Computed values

| Formula | Space group | Case | Method | Remark | Near-Fermi-level density of states (DOS, window half-width ≈ 0.2 eV) [states/eV per atom] |
|---|---|---|---|---|---|
| YCuTl5 | P4/mmm | on the lattice of YCuIn5 | PBEsol | doubtful | 0.481 |